Simulation summary

Ru interstitial in a-SrTiO3, charge state 0, ground-state site in each structural model, averaged over models by DFT (r2SCAN) (remark: this method missed its lab check; a learned potential made the glass) => nearest-neighbor distance of Ru 2.01 angstrom
an extra Ru atom in amorphous ZrSiO4, charge +3, mean over cells' lowest sites by DFT (r2SCAN) (remark: this method missed its lab check; a learned potential made the glass) => nearest-neighbor distance of Ru 1.87 angstrom